Calculated properties

Crystal, Case, Method, Remark, ∠N–Mo–N [deg]
gaseous MoCp2(NH2)2⁻, "doublet, anion of: diamidobis(cyclopentadienyl)molybdenum", ωB97X-D3(BJ), a ground state's spin is unsure, 77